First-principles data

With GGA-PBE, we obtain for Al4AsPSb2 (space group P1) a density of 3.664 g/cm³, a mean distance to the nearest neighbour of 2.495 Å, a lattice constant a of 7.240 Å, a lattice constant b of 7.245 Å and a lattice constant c of 9.365 Å.
Calculations on AuGaNBr (space group R3m) with GGA-PBEsol (remark: doubtful) yield a mean Fermi velocity of 2.595 10⁵ m/s.